Simulation summary

Task: estimate the r2SCAN result for the (100) surface of ZnCN2 (Cmc21).
Answer: surface energy σ 0.5 J m⁻²

Q: What does r2SCAN give for the (01-12) surface of SrPb2Ge2O7 (R-3c, No. 167)?
A: The surface energy σ is 0.6 J m⁻².